First-principles data

[RPBE at r2SCAN's lattice] ZnTe (F-43m, no. 216), defect pair of a Cl substitutional on Te and H at an interstitial site, defect charge 0, point group C2v: H–Zn separation averaged over 2 neighbours of the defect's hydrogen atom (64-site supercell, single-k-point sampling) = 1.716 Å, Cl–Zn separation averaged over 2 neighbours of the defect's chlorine atom (64-site supercell, single-k-point sampling) = 2.409 Å